Computed values

* orthorhombic Fe5Ni6Ga (space group Immm): DFT-r2SCAN states at the Fermi level 0.56 per eV per atom
* FeGa3 (space group P42/mnm): r2SCAN shifted to the HSE06 gap refractive index at 589 nm (across c) 4.83, refractive index at 589 nm (along c) 4.09
* monoclinic Yb3YS6 (space group P2_1/m): DFT-r2SCAN states at the Fermi level per eV per atom of its element (Yb 5d) 0.033, states at the Fermi level per eV per atom of its element (Yb 4f) 1.37, states at the Fermi level per eV per atom of its element (Y 4d) 0.025, states at the Fermi level per eV per atom of its element (S 3p) 0.19
* tetragonal Y2PdPt4Al3 (space group P-4m2): DFT-r2SCAN mean Bader charge (Y) 1.84 e, mean Bader charge (Pd) -0.66 e, mean Bader charge (Pt) -2.13 e, mean Bader charge (Al) 1.84 e